Calculated properties

| Formula | Case | Theory | Remark | Result |
|---|---|---|---|---|
| a-SiO2 terminated by OSi(CH3)3 (2.1 nm⁻²) and OH (2.1 nm⁻²) | C atom (in C4H13HfO4; bonded to 3 H and O; C-O 1.44 Å) of reacted Hf(OMe)4 (turned into C4H13HfO4 (with H from the slab, on O)), adsorbed at an areal density of 0.69/nm² | PBEsol ΔSCF on r2SCAN+rVV10 geometries | not checked against measurements; one small patch, and a learned potential made the glass; the surface is metastable, as it has a lower form; other products may be lower | C 1s BE shift referenced to C with 3 H and one O as bonded neighbours in Hf(OMe)4 vapour -0.52 eV |
| hydroxyl-covered (0001) face of alpha-Al2O3 bearing 15.3 bridged OH groups per square nanometre | C atom (in C13H17HfO; bonded to H, 2 C and Hf; C-C 1.45 to 1.46 Å, C-Hf 2.49 Å) of the adsorbed product of the step O-H* + Hf(MeCp)2Me(OMe) → O-Hf(MeCp)2(OMe)* + CH4, adsorbed at an areal density of 0.73/nm² | PBEsol ΔSCF on r2SCAN+rVV10 geometries | not checked against measurements; the product may have lower forms | core-level C 1s binding-energy shift (relative to C bonded to H, 2 C and Hf in gaseous Hf(MeCp)2Me(OMe), a mean over 4 such atoms) -2.76 eV |
| HfO2(-111) (monoclinic, fluorinated, F coverage 18.3 nm⁻²) | C atom (bonded to 3 H and C) of intact adsorbed BuSH, adsorbed at an areal density of 0.76/nm² | PBEsol ΔSCF on r2SCAN+rVV10 geometries | not checked against measurements; the surface is metastable, as it has a lower form; a bond of the surface opens | core-level C 1s binding-energy shift (relative to C bonded to 3 H and C in gaseous BuSH) -0.36 eV |
| clean Mo(110) surface | C atom (bonded to 2 H, and to 3 Mo of the surface) of intact adsorbed CH2, adsorbed at an areal density of 0.89/nm² | RPBE ΔSCF on r2SCAN+rVV10 geometries | not checked against measurements | shift in C 1s core ionisation energy (binding energy plus adsorbate-free surface work function) relative to carbon attached to 4 H in CH4 gas -2.94 eV |
| clean Cu(100) surface | C atom (bonded to H, O and 2 C) of intact adsorbed iPrOH, adsorbed at an areal density of 0.99/nm² | r2SCAN ΔSCF on r2SCAN+rVV10 geometries | not checked against measurements | core-level C 1s binding-energy shift (relative to C bonded to H, O and 2 C in gaseous iPrOH, after adding the adsorbate-free surface's work function) -0.79 eV; initial-state part of the C 1s shift (relative to C bonded to H, O and 2 C in gaseous iPrOH, after adding the adsorbate-free surface's work function) 1.57 eV; final-state (screening) part of the C 1s shift (relative to C bonded to H, O and 2 C in gaseous iPrOH, after adding the adsorbate-free surface's work function) -2.36 eV |